First-principles data

## Ca2MnRh2 (space group Immm)
r²SCAN results
computed band-gap energy: 0.00 eV

## RbMgInCl6 (space group P312)
HSE results
computed band-gap energy: 5.33 eV

## C₅HF₄N (space group Pnma)
HSE results
computed band-gap energy: 4.89 eV

## Y2Zr8O19 (space group P-4m2)
GW (G0W0@r2SCAN) results
computed band-gap energy: 3.87 eV
measured: Zr0.8Y0.2O1.9 (alloy, Fm-3m): optical gap 6.0 eV (direct allowed transition fit; aerosol-assisted CVD film, Tauc plot)